Computed values

[DFT-r2SCAN] amorphous InGaZnO4 of low density (5.24 g/cm³), O atom (neighbours Ga at 1.85 Å (which has 4 O), Ga at 1.99 Å (5 O), In at 2.23 Å (6 O), In at 2.47 Å (5 O); 3.33 Å from the defect) at an O vacancy (charge +2; the missing O was bonded to 2 Ga and 1 Zn; nearest metals Zn at 2.3 Å, Ga at 2.5 Å, Ga at 2.7 Å, In at 3.3 Å and Ga at 3.8 Å) (remark: such values missed their lab check; a learned potential made the glass; includes a lasting rearrangement of the glass): quadrupole coupling C_Q of ¹⁷O = -2.83 MHz, field-gradient asymmetry η = 0.57